Simulation summary

- Fd-3m Bi2Ru2O7(110) on P-4m2 AlInP2(100) [zincblende (110)]: r2SCAN+rVV10 with HSE06 band edges (remark: this method failed a lab check: a barrier's change between two metals on one substrate) electron barrier 1.45 eV, hole barrier 0.74 eV
- interface between RuAl(110) and MgCO3(10−14) (calcite type): r2SCAN+rVV10 with HSE06 band edges electron barrier 2.66 eV
- Si(111)/RhAs interface: r2SCAN with HSE06 band edges (remark: this method failed its lab check) electron barrier 0.57 eV, hole barrier 0.55 eV
- Ta(110) on SiC(110) (zinc blende structure): r2SCAN+rVV10 with HSE06 band edges electron barrier 0.53 eV [observed: Ta on SiC (4H): Schottky barrier for electrons 1.1 eV (film, (0001) face, n-type, I-V)]
- Ga2AsSb(110)/V2AlC interface: r2SCAN with HSE06 band edges (remark: this method failed its lab check) electron barrier 0.04 eV, hole barrier 0.37 eV
- P-3m1 La2O3(01-11) contacted by Imm2 Cu2SnTe3(121): r2SCAN+rVV10 with HSE06 band edges (remark: this method failed a lab check: a barrier's change between two metals on one substrate) electron barrier 3.23 eV, hole barrier 2.05 eV
- GaN(000-1)/LaZn4 interface: r2SCAN with HSE06 band edges (remark: this method failed its lab check) electron barrier 1.24 eV, hole barrier 1.91 eV
- Fd-3m LuIr2(111) on P63/mmc Sc2O2S(0001): r2SCAN+rVV10 with HSE06 band edges (remark: this method failed a lab check: a barrier's change between two metals on one substrate) electron barrier 0.39 eV, hole barrier 2.85 eV